Crystal	Symmetry	Functional	Volume [Å³ per atom]
SrYPb₄	I-4m2, no. 119	HISS	33.2
In₂Ga₂Te₅S	Cm, no. 8	r2SCAN+D3(BJ)	30.7